DFT results

| Compound | Symmetry | System | Method | Remark | ΔHf [eV/atom] |
|---|---|---|---|---|---|
| Pb3HgS4 | P4/mmm | - | r2SCAN+rVV10 | doubtful: it includes the strain energy of another functional's geometry | -0.54 |
| AlHg2AgSe2S2 | P1 | - | DFT (PBEsol) | - | -0.43 |
| AuZn2Ga | P4/mmm | - | r2SCAN meta-GGA | - | -0.10 |
| ZnCuHf | P-62m | - | SevenNet-0 (machine-learned potential) | - | -0.22 |
| ZrTiCo2 | P4/mmm | P4/mmm order with 67% unlike pairs | r2SCAN meta-GGA | - | -0.35 |
| Ga6Fe6Mn | Immm | - | r2SCAN meta-GGA | - | -0.16 |
| BaCoF6 | R-3m | - | HSE06 hybrid DFT | - | -2.69 |
| In5P4Sb | R3m | - | rMS-RPBEl | doubtful: it includes the strain energy of another functional's geometry | -0.15 |
| SnHgLi2S2Te2 | P1 | - | PBEsol+D3 | doubtful: it includes the strain energy of another functional's geometry | -0.56 |
| NbSeTe | P1 | - | rev-vdW-DF2 | - | -0.63 |
| Cu2KAsO4 | I222 | - | HSE06 hybrid DFT | - | -1.16 |
| Mn4Fe3Pd | Fmmm | - | r2SCAN meta-GGA | doubtful: it includes the strain energy of another functional's geometry | 0.30 |
| CsNa2P | Fm-3m | - | PBEsol+D3 | - | -0.23 |
| Li2CdSiTe4 | P1 | - | SevenNet-0 (machine-learned potential) | - | -0.49 |
| Ba3Ta2O3S4 | P63 | - | r2SCAN meta-GGA | - | -2.42 |
| B2Al2NP3 | P3m1 | - | AM05 | doubtful: it includes the strain energy of another functional's geometry | -0.45 |